Compound & Functional & Remark & Energy of the substitutional Th above the most stable state of Th there [eV] & Energy of the pair of substitutional Th and a vacancy on Ir sites above the most stable state of Th there [eV] \\
\hline
migration of Th atoms through the bulk iridium lattice & rev-vdW-DF2 & the same calculation in r2SCAN missed its lab check & 0.00 & 0.69 \\